Computed values

Be2CCaS (#156), (11-20) face, 3.4 Å film | DFT (PBEsol) (remark: doubtful: it includes the strain energy of another functional's geometry) | surface energy γ: 0.7 J m-2
RhTi2 (#140) | WC | electronic density of states near the Fermi level (within about 0.4 eV): 1.497 states/eV per atom
LiLa2FeO6 (R-3), Co substituting for Fe, 1 in 4 | r2SCAN meta-GGA (remark: doubtful: two programs disagree under PBEsol) | net magnetic moment of the simulation cell (spin only): 11 Bohr magnetons
Ga3N4Y (#156), Ge at the N position (site 1 of 4), 25% Ge | r2SCAN meta-GGA | calculated gap between the highest occupied and lowest unoccupied levels: 0.000 eV